DFT results

Compound; Symmetry; Method; B0 [GPa]
monoclinic ordered Y2Se0.5Te2.5; C2/m; MACE-MPA-0 (machine-learned potential); 29
monoclinic CuAgSi4As6; Cm; SevenNet-0 (machine-learned potential); 61